First-principles data

LiAsSe2 (P4/mmm) | PET-OMAD-S (machine-learned potential) | energy relative to the Cc structure 81.91 meV/atom